Compound  Symmetry  Case  Theory  Remark  Result
(001) UPO4Cl surface  #63  thickness t = 3.5 Å  PBEsol  doubtful: the gap is so narrow that the bands may be crossed or inverted  computed band gap 0.09 eV
Nb4MoSSe9  #160  Sb_Se center (site 8 of 9), Sb doping level: 11.1%  rVV10  -  lattice constant a 3.435 Å; lattice constant c 98.89 Å; mean distance from the doped site to its 3 nearest neighbours 3.043 Å; change in volume per atom 1.241 %
wurtzite-derived zinc silicon nitride  -  Rh_Zn center, substituted fraction x = 1/8  PBEsol  -  substitution energy 3.85 eV
CaLa2CSn  #10  In_Sn center, substituted fraction x = 1/6  MS-PBEl  doubtful: it includes the strain energy of another functional's geometry  substitution energy 1.02 eV
La4Ga3Sn  #25  Cd_Ga center (site 1 of 3), substituted fraction x = 1/12  r²SCAN  -  substitution energy 0.96 eV
Ti6In2N  P-3m1  neutral O interstitial, 27-atom cell  AM05  -  density of states within about 0.4 eV of the Fermi level 1.058 states/eV per atom
CoCu2Al4  #12  Ag_Cu center, substituted fraction x = 1/10  r²SCAN  -  lattice constant a 8.400 Å; lattice constant b 2.785 Å; lattice constant c 8.028 Å; mean distance from the doped site to its 12 nearest neighbours 2.741 Å; change in volume per atom 1.403 %
LaAg5  #191  Pt_Ag center (6-fold site), substituted fraction x = 1/30  TM  -  density of states within about 0.4 eV of the Fermi level 0.604 states/eV per atom
TiRu2Ni  P4/mmm  -  HSE06  -  density of states within about 0.4 eV of the Fermi level 0.686 states/eV per atom
(100) TaNb8 surface  #139  thickness t = 4.9 Å  r²SCAN+SOC  doubtful: it includes the strain energy of another functional's geometry  surface energy 2.34 J/m²
MgLa2Y  #12  -  r²SCAN  -  shortest distance between two atoms 3.322 Å
SrPd2Ga3  #191  neutral V_Ga center, 36-atom host supercell  PBEsol  -  density of states within about 0.4 eV of the Fermi level 0.506 states/eV per atom
Fr3LuF6  #87  neutral V_F center (4-fold site), 30-atom simulation cell, with respect to the elemental phases  HSE06  doubtful: it includes the strain energy of another functional's geometry  formation energy 6.36 eV
Fe14CoNi  #65  -  PBEsol  -  density of states within about 0.4 eV of the Fermi level 0.962 states/eV per atom; spin polarisation near the Fermi level 7.10 %; largest spin moment on one atom 2.558 μB
PtPdCu6  #123  neutral Pd_Pt center, 32-atom host supercell  r²SCAN+SOC  -  density of states within about 0.4 eV of the Fermi level 0.389 states/eV per atom
Na2AgSbBr6  #146  Te_Br center (site 1 of 2), substituted fraction x = 1/24  r²SCAN  -  lattice constant a 7.295 Å; lattice constant c 19.73 Å; mean distance from the doped site to its 4 nearest neighbours 3.029 Å; change in volume per atom 1.033 %